Computed values

We ran r2SCAN+rVV10 on initially clean ZrN(100) with 1.2 nm⁻² of N replaced, each by 3 F (0.84 nm² cell) (remark: from a provisional projection) and found that its mean ICOHP per F-Zr bond, added F with 2 Zr neighbors is -3.34 eV and its mean fluorine–zirconium bond order (ICOBI) for added fluorine bound to 2 Zr is 0.38.